DFT results

LiCaBO3 [P63/m] was studied in r2SCAN, of the electrons alone, at long wavelengths, where its n equals 1.649 and its n_max − n_min equals 0.018.

Cs2TlGaF6 [Fm-3m] was studied in r2SCAN, of the electrons alone, at long wavelengths, where its n equals 1.600 and its n_max − n_min equals 0.000.

NaCl-type copper monobromide was studied in r2SCAN, of the electrons alone, at long wavelengths, where its n equals 2.626 and its n_max − n_min equals 0.000. Experiment gives CuBr (F-43m) a refractive index of 2.201 (at 488 nm).

InPtTiLi [F4̄3m] was studied in r2SCAN, of the electrons alone, at long wavelengths, where its n equals 4.460 and its n_max − n_min equals 0.000.

Within r2SCAN, of the electrons alone, at long wavelengths, strontium carbonate [Ama2] is found to have a n of 1.600 and a n_max − n_min of 0.177. As measured, SrCO3 (Pnma) has a refractive index of 1.61 (at 589 nm). As measured, SrCO3 (strontianite, Pnma) has a size of the birefringence of 0.148 (at 589 nm).

ZrHfSr₂O₆ [P2₁/c] was studied in r2SCAN, of the electrons alone, at long wavelengths, where its n equals 2.041 and its n_max − n_min equals 0.009.

Within r2SCAN, of the electrons alone, at long wavelengths, La₂CN₃Cl [Cmmm] is found to have a n of 2.175 and a n_max − n_min of 0.097.

Within HSE06, of the electrons alone, at long wavelengths, TaCsO₂F₂ [P4/mmm] is found to have a n of 1.785 and a n_max − n_min of 0.290.

Within r2SCAN, of the electrons alone, at long wavelengths, lithium cyanate [R3m] is found to have a n of 1.564 and a n_max − n_min of 0.303.

SrNaP [P4/nmm] was studied in r2SCAN, of the electrons alone, at long wavelengths, where its n equals 2.597 and its n_max − n_min equals 0.010.

Within r2SCAN, of the electrons alone, at long wavelengths, Re₂Bi₄O₁₃ [P2₁] is found to have a n of 2.035 and a n_max − n_min of 0.053.

Within r2SCAN, of the electrons alone, at long wavelengths, thallous formate [Cmcm] is found to have a n of 1.825 and a n_max − n_min of 0.146.